Simulation summary

At the r²SCAN+rVV10 level, Pt3Ca2O8 (R-3m) shows a net magnetic moment μ of 0.0 Bohr magnetons per atom.

At the r2SCAN meta-GGA level, V3NaO7 (Pnma) shows a net magnetic moment μ of 0.0 Bohr magnetons per atom.

At the r2SCAN meta-GGA level, MnBaLi3N3 (R-3) shows a net magnetic moment μ of 0.0 Bohr magnetons per atom.

According to r2SCAN meta-GGA, LuPSe (Pnma) has a net magnetic moment μ of 0.0 Bohr magnetons per atom.

According to r2SCAN meta-GGA, Ga8PdSc2 (P4/mmm) has a net magnetic moment μ of 0.0 Bohr magnetons per atom.

According to r²SCAN+rVV10, Pr2C2S (C2/c) (remark: 4f moments left out) has a net magnetic moment μ of 0.0 Bohr magnetons per atom.

At the r2SCAN meta-GGA level, GaNiPu (P-62m) shows a net magnetic moment μ of 0.0 Bohr magnetons per atom.

According to HSE06 hybrid DFT, Li3TaO4 (P2/c) has a net magnetic moment μ of 0.0 Bohr magnetons per atom.

At the r2SCAN meta-GGA level, Cu2Mg4Ca (P42/mnm) shows a net magnetic moment μ of 0.0 Bohr magnetons per atom.

According to HSE06 hybrid DFT, mercury(II) molybdate (I41/a) has a net magnetic moment μ of 0.0 Bohr magnetons per atom.

At the r2SCAN meta-GGA level, NbIr16Ca7O48 (C2/m) (remark: the magnetic order is undecided) shows a net magnetic moment μ of 0.0 Bohr magnetons per atom.

According to r²SCAN+rVV10, Al3YGe3 (R-3) has a net magnetic moment μ of 0.0 Bohr magnetons per atom.

At the DFT (PBEsol) level, La5Bi3 (P63/mcm) shows a net magnetic moment μ of 0.0 Bohr magnetons per atom.

At the HSE06+D3 level, GeSb4Te6S (P-3m1) shows a net magnetic moment μ of 0.0 Bohr magnetons per atom.

At the HSE06 hybrid DFT level, SnGa2MgN4 (I-42m) shows a net magnetic moment μ of 0.0 Bohr magnetons per atom.

According to r²SCAN+U, Ti3Fe7O15 (P-1) (remark: the magnetic order is undecided) has a net magnetic moment μ of 0.2 Bohr magnetons per atom.

According to r2SCAN meta-GGA, Co21Al2B6 (Fm-3m) has a net magnetic moment μ of 0.9 Bohr magnetons per atom.

According to r2SCAN meta-GGA, AlV4C3 MAX phase has a net magnetic moment μ of 0.0 Bohr magnetons per atom.

At the r2SCAN meta-GGA level, Bi4La2O9 (C2) shows a net magnetic moment μ of 0.0 Bohr magnetons per atom.

At the r2SCAN meta-GGA level, Cu3Pd4Ge (I4/mmm) shows a net magnetic moment μ of 0.0 Bohr magnetons per atom.

According to HSE06 hybrid DFT, AlBiTeO6 (P-31c) has a net magnetic moment μ of 0.0 Bohr magnetons per atom.

At the r2SCAN meta-GGA level, Pd2NiF9 (P321) shows a net magnetic moment μ of 0.1 Bohr magnetons per atom.

According to r2SCAN meta-GGA, SnCu3 (Cmcm) has a net magnetic moment μ of 0.0 Bohr magnetons per atom.

According to r2SCAN meta-GGA, WTa5 (C2/m) has a net magnetic moment μ of 0.0 Bohr magnetons per atom.